First-principles data

Calculations on rhombohedral barium nickel tantalum oxide Ba₂NiTaO₆ (space group #166) (compare: mixture) with LDA against the same mixture yield a ΔE_LDA vs. competing-phase mixture of 42 meV atom⁻¹.